Calculated properties

transition-state theory on optB88-vdW//r²SCAN+rVV10 run on amorphous HfO2 film surface with an areal OH density of 6.7/nm², HfI4 adsorbed on a full inhibitor layer of acetylacetone (enol) (bound by Hacac + OH* → C5H7O2* + H2O; 3.3 per nm²), 1.19 nm² surface unit cell (remark: not checked against measurements; one patch of a glass that a learned potential made; the adsorbed precursor has a lower state, perhaps behind a barrier; with estimated vibrations) finished: 150 °C rate constant for desorption as the intact molecule, as log10(k/s⁻¹) = 10.3, 250 °C rate constant for desorption as the intact molecule, as log10(k/s⁻¹) = 11.8, 350 °C rate constant for desorption as the intact molecule, as log10(k/s⁻¹) = 12.7
r²SCAN+rVV10 run on β-Si3N4(0001) with 6.0 OH and 6.0 NH per nm², H2O adsorbed on a full inhibitor layer of bis(dimethylamino)dimethylsilane (bound by SiMe2(NMe2)2 + H* → SiC4H12N* + C2H7N; 2.0 per nm²), 1.50 nm² cell (remark: this method missed its lab check on layers' densities and losses; the slab has a lower form) finished: adsorption energy of the intact molecule, negative when bound = -0.44 eV
r²SCAN with HSE06 band edges run on ZnInGaO4 (space group R3m, #160), Pb(Zn) finished: zero-phonon transition energy for hole capture by the q = +1 defect = 1.91 eV, structural relaxation energy after a defect of charge +1 captures a hole = 0.84 eV, ⟨ħω⟩ (h⁺ capture, initial q = +1) = 59 meV, Huang–Rhys factor S (lower bound, hole capture, q = +1) = 14.2, classical barrier for nonradiative hole capture in charge state +1 = 0.34 eV, emission FWHM at 300 K for hole capture in charge state +1 = 0.58 eV
harmonic transition-state theory on rev-vdW-DF2 run on step H2O* + Cl* → HCl* + OH* on Mo5Si3(110) with Si termination (remark: this method missed its lab check on barriers) finished: log10 of the site-normalized forward rate constant in s⁻¹ at unit coverages, 200 °C = 4.9, log10 of the site-normalized forward rate constant in s⁻¹ at unit coverages, 300 °C = 6.1, log10 of the site-normalized forward rate constant in s⁻¹ at unit coverages, 400 °C = 6.9, log₁₀(k_−1/s⁻¹), reverse step, per site with θ = 1 for each reacting adsorbate, T = 300 °C = 11.9